r2SCAN+rVV10 run on Al2SnOCl6 (space group P21/c) finished: E(VB) − E(VB−1) = 0.00 eV
DFT (r2SCAN) run on Hg2OCl (space group C2/c) finished: E(VB) − E(VB−1) = 0.19 eV
DFT (r2SCAN) run on CsAlAs2O7 (space group P-1) finished: E(VB) − E(VB−1) = 0.09 eV
r2SCAN+rVV10 run on Rb3NdAc2Te6 (space group C2/m) finished: E(VB) − E(VB−1) = 0.00 eV
r2SCAN+rVV10 run on Na4Ca2SnP4 (space group Cc) finished: E(VB) − E(VB−1) = 0.18 eV
r2SCAN+rVV10 run on ordered BaTe0.5S0.5 (space group R3m) finished: E(VB) − E(VB−1) = 0.00 eV
DFT (r2SCAN) run on SrY2TiN4 (space group Cmcm) finished: E(VB) − E(VB−1) = 0.35 eV
r2SCAN+rVV10 run on C7H11LaN10O6 (space group I2_12_12_1) finished: E(VB) − E(VB−1) = 0.04 eV
DFT (r2SCAN) run on ZrSn(BO3)2 (space group R-3) finished: E(VB) − E(VB−1) = 1.27 eV
r2SCAN+rVV10 run on C3H7Br2NO2Pb (space group P2_1/c) finished: E(VB) − E(VB−1) = 0.00 eV
DFT (r2SCAN) run on ThPa2O7 (space group R-3m) finished: E(VB) − E(VB−1) = 0.32 eV
DFT (r2SCAN) run on MgGeSe2 (space group P-3m1) finished: E(VB) − E(VB−1) = 1.26 eV